Calculated properties

Within r²SCAN, an Al vacancy close to the Si3N4/Al0.25Ga0.75N interface for the two polar orientations of Al0.25Ga0.75N (at 5.8 Å into Al0.25Ga0.75N off interface 1, the Al0.25Ga0.75N (0001) metal-polar face bordering Si3N4, with bonds to 4 N) (remark: one site in one model; the same calculation in HSE06 missed its lab check) is found to have an Et − Ev (0/-1), Al0.25Ga0.75N of 1.06 eV, an Et − Ev (-1/-2), Al0.25Ga0.75N of 1.43 eV and an Et − Ev (-2/-3), Al0.25Ga0.75N of 1.83 eV. an Al vacancy close to the SiO2/Al0.25Ga0.75N interface for the two polar orientations of Al0.25Ga0.75N (at 5.9 Å into Al0.25Ga0.75N off interface 1, the Al0.25Ga0.75N (0001) metal-polar face bordering SiO2, with bonds to 4 N) was studied in HISS (remark: one site in one model; the defect moves or rebonds away from this site; includes a wider rearrangement of the stack; not converged with the cell's size; an unsure charge correction; the same calculation in HSE06 missed its lab check), where its Et − Ev (+4/+3), Al0.25Ga0.75N equals 0.63 eV. Within HSE, the N_O centre near the interface of Al2O3-capped Al0.25Ga0.75N(0001) (Ga-face (0001) Al0.25Ga0.75N/a-Al2O3 interface 1, site 2.8 Å into the Al2O3, bonded to 4 Al) (remark: one site in one model; a metastable level; this method missed its lab check) is found to have an Et − Ev (0/-1), Al0.25Ga0.75N of 0.89 eV, a conduction band minimum of Al0.25Ga0.75N minus the (0/-1) charge transition level of 2.83 eV, an ε(0/-1) − E_VBM, a-Al2O3 of 1.33 eV and an EC − Et (0/-1, a-Al2O3) of 4.11 eV.